Calculated properties

[DFT-r2SCAN] Ba3Pd6Al2 (space group Im-3m): DOS at the Fermi level = 0.51 per eV per atom, band-structure Sommerfeld coefficient γ_band = 13.1 mJ/(mol K²)
[DFT-r2SCAN] Sr5Ca7 (space group Pmm2): DOS at the Fermi level = 0.39 per eV per atom, band-structure Sommerfeld coefficient γ_band = 11.0 mJ/(mol K²)
[r²SCAN+rVV10] CaMgSb2 (space group Pnma): DOS at the Fermi level = 0.09 per eV per atom, band-structure Sommerfeld coefficient γ_band = 0.80 mJ/(mol K²)
[DFT-r2SCAN] Ba5Ag2Sn (space group I4/mcm): DOS at the Fermi level = 0.70 per eV per atom, band-structure Sommerfeld coefficient γ_band = 13.20 mJ/(mol K²)
[DFT-r2SCAN] Ca4SnP (space group P4/mmm): DOS at the Fermi level = 0.19 per eV per atom, band-structure Sommerfeld coefficient γ_band = 2.76 mJ/(mol K²)
[DFT-r2SCAN] Sr2Al (space group I4/mmm): DOS at the Fermi level = 0.44 per eV per atom, band-structure Sommerfeld coefficient γ_band = 3.12 mJ/(mol K²)
[DFT-r2SCAN] TiPd3Zn (space group C2/m): DOS at the Fermi level = 0.45 per eV per atom, band-structure Sommerfeld coefficient γ_band = 5.30 mJ/(mol K²)
[r²SCAN+rVV10] YB (space group R-3m): DOS at the Fermi level = 0.64 per eV per atom, band-structure Sommerfeld coefficient γ_band = 3.02 mJ/(mol K²)
[DFT-r2SCAN] RbCuUS3 (space group Cmcm): DOS at the Fermi level = 0.29 per eV per atom, band-structure Sommerfeld coefficient γ_band = 4.08 mJ/(mol K²)
[DFT-r2SCAN] BaSr7Ca4 (space group Cm): DOS at the Fermi level = 0.57 per eV per atom, band-structure Sommerfeld coefficient γ_band = 16.2 mJ/(mol K²)
[DFT-r2SCAN] CaIrO4 (space group P21): DOS at the Fermi level = 0.09 per eV per atom, band-structure Sommerfeld coefficient γ_band = 1.26 mJ/(mol K²)